Calculations on tetragonal Fe2PdAg (P4/nmm, No. 129) with r2SCAN meta-GGA (remark: the magnetic order is undecided) yield a highest magnetic moment on any atom of 3.16 μ_B, a saturation magnetization of 0.00 T, a spin polarization ratio at the Fermi energy (absolute value) of 0.00 % and an E(lowest non-FM order) − E(FM) of -3 meV per magnetic atom.
Calculations on orthorhombic ScMg2Si2 (Pmc21, No. 26) with r2SCAN meta-GGA yield an atomic volume of 18.8 Å^3/atom.
With DD-r²SCANH with spin-orbit coupling, we obtain for monoclinic Mg2NbN3 (C2/m, No. 12) a DD-r²SCANH direct–fundamental gap difference E_g,dir − E_g of 0.41 eV.
Calculations on Ga3Te2 (R-3m) with r²SCAN+rVV10 yield a magnetization M of 0.00 μ_B/atom.